Computed values

low-density non-crystalline InGaZnO₄ (mass density 5.24 g/cm³), Zn atom (bonded to 4 O; 2.69 Å from the defect) at interstitial H (charge +1; as a hydroxyl; nearest metals Ga at 2.4 Å, Zn at 2.7 Å, Zn at 2.9 Å, Zn at 2.9 Å and Ga at 3.1 Å); HSE06 on r2SCAN geometries (remark: such values missed their lab check; a learned potential made the glass); quadrupole coupling C_Q of ⁶⁷Zn 31.2 MHz
amorphous GaZnO_x (Ga/Zn = 5/1), Zn atom (bonded to 5 O at 2.03 to 2.16 Å), defect-free, quenched sample 1; LAK on r2SCAN geometries (remark: such values missed their lab check; a learned potential made the glass); quadrupole coupling C_Q of ⁶⁷Zn 9.7 MHz
amorphous InZnO_x (In/Zn = 1/3), Zn atom (bonded to 4 O; 2.49 Å from the defect) at an O vacancy (charge +2; the missing O was bonded to 4 Zn; nearest metals Zn at 2.4 Å, Zn at 2.5 Å, Zn at 2.5 Å, Zn at 2.6 Å and Zn at 2.8 Å); LAK on r2SCAN geometries (remark: such values missed their lab check; a learned potential made the glass); quadrupole coupling C_Q of ⁶⁷Zn 43.9 MHz
amorphous In-Ga-Zn oxide (In:Ga:Zn = 1:1:2), Zn atom (bonded to 4 O; 3.17 Å from the defect) at interstitial H (charge -1; as H on metal; nearest metals Zn at 1.7 Å, In at 1.9 Å, Zn at 3.2 Å, Ga at 3.3 Å and Ga at 3.3 Å); LAK on r2SCAN geometries (remark: such values missed their lab check; a learned potential made the glass; usually not the lowest form at this charge); quadrupole coupling C_Q of ⁶⁷Zn 31.8 MHz